DFT results

thallium tetrafluoroaluminate (TlAlF₄) (I4/mcm) / GGA-PBEsol / electron band mass: 0.54 m_e
SnPtS₄, sheet, uniaxially strained by +1% along a shortest lattice vector / r²SCAN / electron band mass: 0.51 m_e
HfGe₂Si₃N₈ (C2), biaxially strained by -3% in the (001) plane / r²SCAN / electron band mass: 0.46 m_e
Sn2ZnF6 (Immm) / GGA-PBEsol / electron band mass: 0.56 m_e
CaPbHf₂O₆ (Amm2) / DFT-LDA / electron band mass: 0.74 m_e
CaGe2O5 (P-1) / GGA-PBE / electron band mass: 0.34 m_e
YGaAl2N4 (P3m1), on the lattice of InGaAl2N4 / GGA-PBE / electron band mass: 0.27 m_e
GaAl₃P₃As (R3m) / DFT-LDA / electron band mass: 0.33 m_e
SrPbTi2O6 (Fm-3m), +1.5% uniaxial strain along [111], other dimensions held / GGA-PBE / electron band mass: 0.64 m_e
KScSTe (Pmm2) / GGA-PBEsol (remark: doubtful) / electron band mass: 1.59 m_e
cubic barium dichloride (Fm3̄m) / r²SCAN / electron band mass: 0.40 m_e
PbCdSSe (P3m1), uniaxially strained by +1% along [112̄0], zero transverse strain / SCAN (remark: doubtful) / electron band mass: 0.28 m_e
barium indium niobate (Ba₂InNbO₆) (P4/mmm), +1% biaxial strain parallel to (001), zero out-of-plane strain / GGA-PBE (remark: doubtful) / electron band mass: 0.47 m_e
CsBe₂BO₃F₂ (R32) / AM05 / electron band mass: 0.51 m_e
H2SO4 (P212121) / r2SCAN+rVV10 / electron band mass: 0.54 m_e
Hf₃GeO₈ (Pmm2) / GGA-PBEsol / electron band mass: 0.45 m_e